Bis(ethylcyclopentadienyl)ruthenium adsorbed on a full inhibitor layer of hexamethyldisilazane (bound by SiMe3(NHSiMe3) + H* → SiC3H9* + SiC3H11N; 2.8 per nm²), less one molecule per cell, on a-SiO2 with a surface OH coverage of 4.1 per nm² (1.45 nm² periodic slab, gas held at 10 Pa) was studied in transition-state theory on ωB97M-V//r2SCAN+rVV10 (remark: not checked against measurements; one patch of a glass that a learned potential made; the slab has a lower form; with estimated vibrations), where its log₁₀ of the equilibrium fractional surface coverage of the undissociated molecule at 250 °C, reactions excluded equals -7.2.